Computed values

| crystal | symmetry | case | functional | tensile surface stress τ averaged over in-plane directions [N/m] |
|---|---|---|---|---|
| NpPt | Cmcm | (110) surface, ending in Pt over Np | r²SCAN | 0.9 |
| Ca5AgO6 | C2/m | (10-1) surface, ending in O over Ca5AgO4 | r²SCAN | 1.9 |
| CaPdAl | Pbcm | (010) surface, ending in half a plane of Al over Ca | r²SCAN | 0.6 |
| monoclinic CoNi$_{3}$Si$_{4}$ | P2$_{1}$/m | (100) facet, terminated by half a plane of Ni, with Si beneath | r²SCAN | 2.0 |
| tetragonal NiPt$_{3}$ | P4/mmm | (100) facet, terminated by half a plane of Pt, with NiPt beneath | r²SCAN | 1.4 |
| sillenite Bi$_{12}$GeO$_{20}$ | - | (310) facet, terminated by Bi (out of Bi$_{2}$O$_{3}$), with half a plane of O, 3 O, half a plane of O, O, BiO$_{3}$ (out of Bi$_{2}$O$_{3}$) and BiO beneath | r²SCAN | 0.2 |
| NiAs-type CrSe | - | (0001) facet, terminated by half a plane of Se, with Cr beneath | r²SCAN | 0.5 |
| Sc6NbO12 | R-3 | (21-34) surface, ending in O over Sc6NbO10 | r²SCAN | 1.1 |
| triclinic NbO$_{3}$Rb | - | (01$\bar{1}$) facet, terminated by half a plane of Rb, with O beneath | r²SCAN | 0.4 |
| tetragonal CaNi$_{2}$Si$_{2}$ | I4/mmm | (101) facet, terminated by half a plane of Ca, with Ni beneath | r²SCAN | 0.8 |
| cubic In$_{2}$NY$_{6}$ | Fm$\bar{3}$m | (111) facet, Y$_{3}$In-terminated, with N beneath | r²SCAN | 0.8 |
| RhZn5 | Immm | (103) surface, ending in RhZn5 over RhZn5 | r²SCAN | 3.1 |